First-principles data

- K11Pt4(HSO3)4(SO3)4Br2Cl7 (space group P1), no spin: r²SCAN formation energy per atom -1.5 eV atom⁻¹
- B₃BeGaO₇ (space group C222₁): evGW0 from r²SCAN minimum direct band gap (evGW0) 8.17 eV
- B₆Nb₂Ti (space group R3̄m): r²SCAN atomic volume 9 Å³/atom
- Mg₁₇Ni₁₈O₃₆Rh (space group C2/m): r²SCAN+U atomic volume 9 Å³/atom
- chalcopyrite AgInSe₂: r²SCANh net magnetization 0.0 μB/atom
- GeMgO₁₂S₃ (space group R3c): r²SCAN shear modulus 35 GPa, Young's modulus (Y) 92 GPa
- BaIrSb₂ (space group Cmcm), elements: metals: r²SCAN+rVV10 lowest energy change on exchanging the positions of two dissimilar atoms 1.08 eV
- AgBa₂CsF₂Hg₂Se₂Te₂ (space group Cm): r²SCAN formation energy per atom -1.7 eV atom⁻¹
- Ag₂Hg₂S₂Se₃Si (space group Cc): r²SCAN calculated density 6.26 g/cm3, energy above the lowest-energy combination of other phases 43 meV atom⁻¹, cohesive energy 2.81 eV atom⁻¹
- B₁₆Bi₇Hf₁₂Rb (space group P3m1): r²SCAN+rVV10 calculated density 10.65 g/cm3, cohesive energy 6.32 eV atom⁻¹, Fermi-level density of states 0.18 per eV per atom
- Cu₅NaO₁₂V₂ (space group Pn3̄): r²SCAN shear modulus 78 GPa, Young's modulus (Y) 208 GPa
- F₂O₄Zn₅ (space group Pmn2₁): a fit to the RPA's screening (on r²SCAN's bands) range-separation parameter μ 1.39 Å⁻¹
- Fe3ZnC (space group Pm-3m): OFR2 net magnetization 0.8 μB/atom
- Cu₃Ni₂SnZn₄ (space group R3m), (0001)-oriented surface: r²SCAN (remark: on the Cu side of (0001), next to Cu and Zn) final-state energy for H₂ dissociation onto adjacent sites (r2SCAN) -0.13 eV
- Ac₃AlO₆ (space group P2₁/c): r²SCAN shear modulus 36 GPa, Young's modulus (Y) 100 GPa
- Al₂CuLiS₄ (space group Pc): r²SCAN optical dielectric constant calculated with r2SCAN 4.94